At the PET-OMat-S (machine-learned potential) level, Bi2PSc4Se (space group P4/mmm) shows a K0 of 70 GPa.

According to MACE-MPA-0 (machine-learned potential), Au2CoPd (space group P4/mmm) has a K0 of 144 GPa.

According to MACE-MPA-0 (machine-learned potential), Al6As5P (space group R3) has an elastic stiffness constant C44 of 29.35 GPa, an isotropic Poisson ratio (VRH) of 0.321, an empirical Vickers hardness estimate of 5.276 GPa, a longitudinal sound velocity vl (polycrystalline) of 6.241 km s⁻¹, a shear sound speed (polycrystalline) of 3.203 km s⁻¹ and a Debye temperature ΘD from the average sound velocity of 375.2 K.

At the r²SCAN+D3(BJ) level, NS2 (space group P42nm) shows a V/N of 19 Å³ per atom.

At the PBEsol level, Co4Ge4Zr3 (space group Immm) shows a N(E) within ~0.4 eV of EF of 0.734 states/eV per atom.

According to PET-OMAD-S+D3(BJ) (machine-learned potential), Al7As5Sb2 (space group R3m) has a V/N of 24 Å³ per atom.

According to SevenNet-l3i5 (machine-learned potential), Hf7Ni6 (space group R-3m) has a K0 of 131 GPa.

At the vdW-DF-cx level, CuLuTe2 (space group R-3m) (remark: doubtful: the gap is so narrow that the bands may be inverted) shows a hole effective mass (harmonic mean over directions) of 0.218 m0.

According to MACE-MPA-0 (machine-learned potential), AsAuP2Ti4 (space group P-6m2) (remark: without LO-TO splitting) has an ω_max(Γ) of 329 1/cm.

According to PBEsol, MnFe2Co (space group I4/mmm) (remark: doubtful) has a K0 of 187 GPa.

According to HSE06, GaO3Sc (space group C2/c) has a calculated energy band gap of 5.3 eV.

According to optB86b-vdW, NbSiV2 (space group Ama2) has a N(E) within ~0.2 eV of EF of 1.349 states/eV per atom.

According to MACE-MPA-0 (machine-learned potential), Al6As6GaN (space group Cm) has a formation enthalpy of -0.5 eV atom⁻¹.

According to r2SCAN, Ag2Cu3Pt4 (space group Imm2) (on the lattice of Rh4Cu3Ag2) has a N(E) within ~0.2 eV of EF of 0.627 states/eV per atom.

At the r2SCAN level, SnSe3 (space group P4/nmm) (remark: doubtful: it relaxed to a cell whose proportions differ from the given one's by over 8%) shows a V/N of 26 Å³ per atom.

At the revM11 level, Ag2AlGaO4 (space group P2/m) (on the lattice of Ag2ScAlO4) shows a calculated smallest direct gap of 8.234 eV.